Computed values

Calculations on Y₃CSb in P4/mbm with rev-vdW-DF2 yield a net spin moment of 0.00 μB/atom.
With PBE0, we obtain for the strontium hafnium titanium oxide Sr₄Hf₃TiO₁₂ in P-1 an enthalpy of formation of -3.42 eV atom⁻¹.
Calculations on the chromium titanium oxide CrTi₂O₆ in C2/m with r2SCAN+U yield a volumetric mass density of 4.78 g/cc and an energy above the convex hull of competing phases of 131 meV atom⁻¹.
With full matrix elements in PBEsol, on HSE06's bands, we obtain for LiNdO2 in P21/c an electron mobility calculated with full electron–phonon matrix elements of 16 cm²/(V s).
With Boltzmann equation in the hybrid HSE06, we obtain for the bismuth nickel oxide Bi₂NiO₆ in P4₂/mnm (remark: without scattering by spins) a κL,max/κL,min at room temperature (HSE06, BTE) of 1.14, a smallest principal value of the HSE06 BTE lattice thermal conductivity tensor at room temperature of 12.12 W/mK and a directionally averaged HSE06 κL at room temperature of 12.7 W/mK.
With r2SCAN+rVV10, we obtain for GeSi2Se6 in C2/c a G-modulus of 18 GPa and an elastic modulus (E) of 43 GPa.
Calculations on the aluminum vanadium oxide AlVO₃ in R-3 with HSE06, on the structure from r2SCAN+U yield an electronic dielectric constant of 4.27.
With r2SCAN+rVV10, we obtain for gallium sesquitelluride (Ga₂Te₃) in Cc a mean atomic volume of 31.2 Å³ per atom.